Calculated properties

formula, space group, case, functional, result
CrLaKO4, #107, on the lattice of KLaMoO4, DFT (PBE), "average distance from each atom to its closest neighbor 2.100 Å; ⟨d_NN⟩ (Cr site, 6-fold coordination) 1.977 Å"
FePtPdNi, R3m, -2% biaxial strain in the (10-10) plane, DFT (PBEsol), D(E) averaged from about 0.2 eV below to about 0.2 eV above E_F 1.026 states/eV per atom; average electron speed at the Fermi level 3.372 10⁵ m/s; spin polarization ratio near the Fermi energy -42.75 %; highest spin moment of any atom 2.805 μB; elastic strain energy 13.13 meV/atom; mean in-plane normal stress in the tension-positive convention -8.106 GPa